DFT results

r2SCAN+DMFT at 600 K with a fixed double counting, paramagnetic, from the conductivity under 0.5 eV predicts that TiFe$_{6}$Ga$_{6}$ (space group Immm, orthorhombic) has a DMFT plasma frequency from the optical conductivity below 0.5 eV of 3.77 eV. r2SCAN+DMFT at 600 K with no U on the anions, paramagnetic, from the conductivity under 0.5 eV gives Ti$_{4}$O$_{5}$ (space group I4/m, tetragonal) a DMFT plasma frequency from the optical conductivity below 0.5 eV of 4.29 eV. r2SCAN+DMFT at 600 K with a fixed double counting, paramagnetic, from the conductivity under 0.5 eV gives Fe$_{5}$Ga$_{3}$Ge$_{2}$ (space group Cmcm, orthorhombic) a DMFT plasma frequency from the optical conductivity below 0.5 eV of 3.76 eV. r2SCAN+DMFT at 600 K with a fixed double counting, paramagnetic, from the conductivity under 0.5 eV predicts that Mn$_{4}$FeAl$_{5}$ (space group C2/m, monoclinic) (double counting: fixed, bands: r2scan, kelvin: 600, wavelength: 5000) has a DMFT plasma frequency from the optical conductivity below 0.5 eV of 3.87 eV. r2SCAN+DMFT at 600 K, paramagnetic, from the conductivity under 0.5 eV gives Ti$_{4}$AlC$_{3}$ (space group P6$_{3}$/mmc, hexagonal) a DMFT plasma frequency from the optical conductivity below 0.5 eV of 3.54 eV. r2SCAN+DMFT at 600 K with a fixed double counting, paramagnetic, from the conductivity under 0.5 eV gives Th$_{6}$Mn$_{23}$ (space group Fm$\bar{3}$m, cubic) a DMFT plasma frequency from the optical conductivity below 0.5 eV of 4.09 eV. PBEsol+DMFT at 600 K with no U on the anions, paramagnetic, from the conductivity under 0.5 eV predicts that BiCo$_{2}$O$_{6}$ (space group P$\bar{3}$1m, trigonal) has a DMFT plasma frequency from the optical conductivity below 0.5 eV of 2.89 eV. r2SCAN+DMFT at 600 K with a fixed double counting, paramagnetic, from the conductivity under 0.5 eV gives Mn$_{2}$Co$_{3}$Al (space group Cmmm, orthorhombic) a DMFT plasma frequency from the optical conductivity below 0.5 eV of 3.68 eV. r2SCAN+DMFT at 600 K with a fixed double counting, paramagnetic, from the conductivity under 0.5 eV predicts that MnCo$_{5}$ (space group P$\bar{3}$m1, trigonal) (double counting: fixed, bands: r2scan, kelvin: 600, wavelength: 5000) has a DMFT plasma frequency from the optical conductivity below 0.5 eV of 5.45 eV. r2SCAN+DMFT at 600 K with a fixed double counting, paramagnetic, from the conductivity under 0.5 eV gives Mn$_{4}$FeGe$_{3}$ (space group P$\bar{3}$1m, trigonal) a DMFT plasma frequency from the optical conductivity below 0.5 eV of 3.38 eV. r2SCAN+DMFT at 600 K with no U on the anions and a fixed double counting, paramagnetic, from the conductivity under 0.5 eV predicts that ZnMn$_{2}$Te$_{4}$ (space group Fd$\bar{3}$m, cubic) has a DMFT plasma frequency from the optical conductivity below 0.5 eV of 2.87 eV. r2SCAN+DMFT at 600 K with a fixed double counting, paramagnetic, from the conductivity under 0.5 eV predicts that FeCo3Ni3 (space group P63/m) has a DMFT plasma frequency from the optical conductivity below 0.5 eV of 5.62 eV. r2SCAN+DMFT at 600 K with a fixed double counting, paramagnetic, from the conductivity under 0.5 eV predicts that Mn$_{3}$Pd$_{5}$ (space group Cmmm, orthorhombic) has a DMFT plasma frequency from the optical conductivity below 0.5 eV of 4.19 eV. r2SCAN+DMFT at 600 K with a fixed double counting, paramagnetic, from the conductivity under 0.5 eV predicts that inverse Heusler Co$_{2}$FeAl (double counting: fixed, bands: r2scan, kelvin: 600, wavelength: 5000) has a DMFT plasma frequency from the optical conductivity below 0.5 eV of 3.71 eV. r2SCAN+DMFT at 600 K with a fixed double counting and no 4f levels on trivalent Ce, paramagnetic, from the conductivity under 0.5 eV predicts that Fe₂CeGeC (space group Cmcm) has a DMFT plasma frequency from the optical conductivity below 0.5 eV of 3.29 eV. r2SCAN+DMFT at 600 K with no U on the anions, paramagnetic, from the conductivity under 0.5 eV predicts that Zr$_{2}$TiN$_{2}$ (space group Immm, orthorhombic) (double counting: following, bands: r2scan, kelvin: 600, wavelength: 633) has a DMFT plasma frequency from the optical conductivity below 0.5 eV of 4.70 eV. r2SCAN+DMFT at 600 K with no U on the anions, paramagnetic, from the conductivity under 0.5 eV gives Na$_{2}$Ni$_{3}$O$_{5}$ (space group P$\bar{1}$, triclinic) (remark: as a metal, which may be false) a DMFT plasma frequency from the optical conductivity below 0.5 eV of 0.97 eV. r2SCAN+DMFT at 600 K with a fixed double counting, paramagnetic, from the conductivity under 0.5 eV predicts that MgCo2 (space group Fd-3m) has a DMFT plasma frequency from the optical conductivity below 0.5 eV of 4.89 eV. r2SCAN+DMFT at 600 K with a fixed double counting, paramagnetic, from the conductivity under 0.5 eV predicts that Mn$_{2}$CoB$_{2}$ (space group P4/mbm, tetragonal) (double counting: fixed, bands: r2scan, kelvin: 600, wavelength: 5000) has a DMFT plasma frequency from the optical conductivity below 0.5 eV of 4.29 eV. r2SCAN+DMFT at 600 K with a fixed double counting, paramagnetic, from the conductivity under 0.5 eV gives gamma2-Mn5Al8 (space group R3m) a DMFT plasma frequency from the optical conductivity below 0.5 eV of 3.09 eV. r2SCAN+DMFT at 600 K with no U on the anions, paramagnetic, from the conductivity under 0.5 eV predicts that AlTi$_{3}$N$_{2}$ MAX phase (double counting: following, bands: r2scan, kelvin: 600, wavelength: 5000) has a DMFT plasma frequency from the optical conductivity below 0.5 eV of 3.38 eV. r2SCAN+DMFT at 600 K with a fixed double counting, paramagnetic, from the conductivity under 0.5 eV gives MnCo$_{3}$Si$_{4}$ (space group R3, rhombohedral) a DMFT plasma frequency from the optical conductivity below 0.5 eV of 2.72 eV. r2SCAN+DMFT at 600 K with a fixed double counting, paramagnetic, from the conductivity under 0.5 eV gives Mn2Fe5Al (space group P4/mmm) (double counting: fixed, bands: r2scan, kelvin: 600, wavelength: 5000) a DMFT plasma frequency from the optical conductivity below 0.5 eV of 4.93 eV. r2SCAN+DMFT at 600 K with a fixed double counting, paramagnetic, from the conductivity under 0.5 eV gives Mn$_{13}$Ge$_{2}$ (space group C2/m, monoclinic) (double counting: fixed, bands: r2scan, kelvin: 600, wavelength: 5000) a DMFT plasma frequency from the optical conductivity below 0.5 eV of 3.75 eV.